In2AlP2Sb (Imm2) | DFT-PBE | directionally averaged hole effective mass (harmonic mean): 0.116 m_e